Calculated properties

compound  symmetry  case  theory  result
La2 Mg1 Si2 Te2  R$\bar{3}$m  -  r2SCAN meta-GGA  phonon-limited resistivity at 300 K along the best direction 30.48 μΩ cm; ratio of the highest to the lowest resistivity by direction 19.14; phonon-limited resistivity at 77 K by Ziman's formula in r2SCAN 5.36 μΩ cm; rise of the phonon-limited resistivity with temperature at 300 K in r2SCAN 0.389 % per K; Drude lifetime of the electrons at 300 K in r2SCAN 9.6 fs; plasma energy in r2SCAN 3.38 eV
tungsten(V) oxytribromide  P4$_2$nm  -  r2SCAN meta-GGA  largest atomic moment 0.32 μB; magnetisation 0.00 T; lead of parallel spins over the best other order -5 meV per magnetic atom
C2 Cr1 Sc1  P6$_3$/mmc  -  DFT (PBE)  formation energy -0.35 eV/atom
Mg1 Mn1 S4  P2$_1$/c  -  r2SCAN meta-GGA  net magnetic moment 0.00 μB/atom
Li2(BF4)(BH4)  P-4  -  r2SCAN meta-GGA  formation energy -1.75 eV/atom
Bi2 Rb1 Zn2  P4/nmm  -  r2SCAN+rVV10  volume 28.2 Å³/atom
LiGeI3  R-3  -  optB86b-vdW  volume 32.6 Å³/atom
Hg3TeS2  Imm2  temperature: 300, doping: 20  r2SCAN meta-GGA  two-signed Seebeck coefficient at 300 K 0 μV/K
Nb4CoSi  P4/mcc  -  r2SCAN with the coupling to phonons  Sommerfeld coefficient γ in r2SCAN 23.09 mJ/(mol K²)
Ca1 H1 I1 O4  P1  -  r2SCAN+rVV10  volume 14.0 Å³/atom
LuAl2B6  P6/mmm  -  DFT (PBEsol)  volume 9.2 Å³/atom
dilithium oxide  Fm$\bar{3}$m  -  PBE0  net magnetic moment 0.00 μB/atom
lead(II) metavanadate  R3  -  r2SCAN meta-GGA  net magnetic moment 0.00 μB/atom
F12 I1 K3 P2  R$\bar{3}$c  -  r2SCAN+rVV10  formation energy -2.89 eV/atom
B2 Ca2 H1 Pd8  Cmmm  -  r2SCAN+rVV10  formation energy -0.51 eV/atom
Hg3 Ir1 Tm4  P4/mmm  -  DFT (PBEsol)  mean linear thermal expansion at 300 K in the full quasi-harmonic approximation by PBEsol 17.2 10⁻⁶/K; share of the positive part of the expansion at 300 K that modes with a negative Grüneisen parameter cancel, by PBEsol 0.0 %